At the rev-vdW-DF2 level, the band of the O-H stretch of OH bonded to Hf (the lower in wavenumber of 2 such; one mode per cell) at the reacting site before the step O-HfCl(OH)2* + H2O → O-Hf(OH)3* + HCl (earlier: HfCl4 binds at O-H and loses Cl as HCl, then H2O replaces the grafted group's Cl with OH, releasing HCl (twice)) on hydroxylated α-cristobalite SiO2(101) (single silanols, 4.9 OH/nm²) (cell area 1.6 nm²) shows an average length of the bonds undergoing the stretching vibration of 0.973 Å.

According to RPBE on rescaled r2SCAN geometries, interstitial S in Ru2Al3 (space group I4/mmm) (under 1 bar each of H2S and H2, if no compound forms) (remark: not checked against measurements) has a log10 of the equilibrium concentration of dissolved S in atoms per host atom at 100 °C of -37.1, a log10 of the equilibrium concentration of dissolved S in atoms per host atom at 400 °C of -22.1 and a log10 of the equilibrium concentration of dissolved S in atoms per host atom at 800 °C of -15.0.

According to PBEsol ΔSCF on r2SCAN+rVV10 geometries, a surface Ta atom (bonded to 5 N, and to Mo of the adsorbate; 0.5 Å below the adsorbate-free surface's top heavy atom) beside the adsorbed product of the step MoO2Cl2 → MoO2Cl* + Cl* on clean, distorted cubic TaN(100) surface (adsorbed at a surface density of 0.65 × 10¹⁴ per cm²) (remark: its lab check passed, but had no case like this; the thin slab distorts; the surface is metastable, as it has a lower form; the program warned about the relaxation's electronic state; the slab is probably too thin, so it may be 0.4 eV off; its calibration, in a metal, may not carry over; the product may have lower forms) has a Ta 4f7/2 binding energy (referenced to the Fermi level, calibrated to one measured line) of 23.34 eV.

At the PBEsol ΔSCF on r2SCAN+rVV10 geometries level, a Ni atom (bonded to 4 C, and to 3 Cu of the surface) of intact adsorbed Ni(CO)4 on adsorbate-free Cu(111) (adsorbed at a surface density of 1.14 × 10¹⁴ per cm²) (remark: its lab check passed, but had no case like this; its calibration, in a metal, may not carry over; less sure for a transition metal in a compound) shows a Ni 2p3/2 binding energy (referenced to the Fermi level, calibrated to one measured line) of 854.25 eV.